[r²SCAN] sodium lead uranium sulfide (Na₂PbUS₄) in P2/m, No. 10: formation energy = -1.44 eV/atom
[r2SCAN+U] Ni₂MnTi₃(PO₄)₆ in R3, No. 146: formation energy = -2.56 eV/atom
[r2SCAN+rVV10] TeSe in Fm3̄m, No. 225: formation energy = 0.11 eV/atom
[r²SCAN] cesium neodymium fluoride (CsNdF₄) in P4/mmm, No. 123: formation energy = -3.92 eV/atom